At the PBEsol on HSE06 geometries level, Be on Si's site next to interstitial H in 4H-SiC (space group P63mc) (4H polytype, charge 0, spin 1/2, on the quasi-cubic site of Si, about C1 symmetry) shows a spin population summed over all Be atoms of 0.03 electrons, a spin population summed over all C atoms of 0.89 electrons, a spin population summed over all H atoms of 0.00 electrons and a spin population summed over all Si atoms of 0.08 electrons.